{"formula": "alpha-quartz O2Si", "sg": "P3221, No. 154", "case": "Cu_i–S_O complex, charge 0, spin 1/2, about C1 symmetry", "xc": "PBEsol on HSE06 geometries", "remark": "this charge is never the stable one", "total spin-up minus spin-down population of the Cu atoms [electrons]": 0.32, "total spin-up minus spin-down population of the O atoms [electrons]": 0.26, "total spin-up minus spin-down population of the S atoms [electrons]": 0.23, "total spin-up minus spin-down population of the Si atoms [electrons]": 0.20}